DFT results

Pt3Nb2Ta in Pmma by r2SCAN -> interband ε2 (0.5 eV) 59, interband ε2 (0.75 eV) 55, interband ε2 (1 eV) 55, interband ε2 (1.25 eV) 45, interband ε2 (1.5 eV) 39, interband ε2 (2 eV) 32
ZnBe4Pt5 in P4/mmm by r2SCAN -> nearest neighbours (Pt–Be) 2.40 Å, nearest neighbours (Pt–Zn) 2.72 Å
V4CrCoO12 in P1 by r2SCAN+U -> magnetisation 0.049 T
Tl2NiSe2O6 in C2/m by r2SCAN+U+rVV10 -> field gradient Vzz (Tl) -17.6 ×10²¹ V/m², field gradient's asymmetry (Tl) 0.21, field gradient Vzz (Ni) 22.0 ×10²¹ V/m², field gradient's asymmetry (Ni) 0.07, quadrupole coupling size (Ni) 86.3 MHz, highest NQR line (Ni) 43.2 MHz
Ca8InN4 in I4/m by r2SCAN -> quadrupole coupling size (N) 0.481 MHz, highest NQR line (N) 0.477 MHz
Tl9GdTe6 in I4/m by r2SCAN+rVV10 -> electron mass (in the ab plane) 0.28 m_e, electron mass (along c) 0.15 m_e
C24H34N4O6 in P-1 by r2SCAN+rVV10 -> formation energy -0.3 eV per atom
CuRhFe in P4/nmm by r2SCAN -> mean Bader charge (Fe) 0.41 e, mean Bader charge (Rh) -0.51 e, mean Bader charge (Cu) 0.09 e
HgSn2As2 in R-3m by r2SCAN+rVV10 -> states at the Fermi level per eV per atom of its element (Hg 5d) 0.019, states at the Fermi level per eV per atom of its element (Sn 5s) 0.086, states at the Fermi level per eV per atom of its element (Sn 5p) 0.23, states at the Fermi level per eV per atom of its element (As 4s) 0.027, states at the Fermi level per eV per atom of its element (As 4p) 0.28
AlCa2Ba in P4mm by r2SCAN -> states at the Fermi level 0.64 per eV per atom
ZnCePN in R-3m by r2SCAN -> electron mass (in the ab plane) 7.8 m_e, electron mass (along c) 2.3 m_e
La2Rh4Sn3Sb in P-4m2 by r2SCAN -> shear modulus 32.6 GPa, Young's modulus 89.6 GPa, Poisson ratio 0.38, density 8.87 g/cm³, hydrostatic bulk modulus 120 GPa, universal anisotropy index 0.31